## V(PO4)F (C2/c)
r²SCAN+U results
bulk modulus K: 80 GPa

## hexagonal Cd2Tm (P6/mmm)
DFT-r2SCAN results
bulk modulus K: 65 GPa

## trigonal As4GeTe7 (P-3m1)
r²SCAN+rVV10 results
bulk modulus K: 37 GPa

## monoclinic NaO12P4Sm (P21/c)
DFT-r2SCAN results
bulk modulus K: 53 GPa

## hexagonal Se2SnTa (P63/mmc)
DFT-r2SCAN results
bulk modulus K: 67 GPa

## tetragonal Ga2PdRhSr (P4/nmm)
DFT-r2SCAN results
bulk modulus K: 98 GPa

## tetragonal MgScZr2 (P4mm)
DFT-r2SCAN results
bulk modulus K: 67 GPa

## monoclinic C3H4Cl2CuN2S (P21/c)
r²SCAN+rVV10 results
bulk modulus K: 21 GPa

## orthorhombic Ag5Sr2Zn5 (Pmmm)
DFT-r2SCAN results
bulk modulus K: 68 GPa

## trigonal P2Pt2SrY (P-3m1)
DFT-r2SCAN results
bulk modulus K: 111 GPa

## cubic CoInNbNi (F-43m)
DFT-r2SCAN results
bulk modulus K: 171 GPa

## Rb2MgCdF6 (Fm-3m)
DFT-r2SCAN results
bulk modulus K: 71 GPa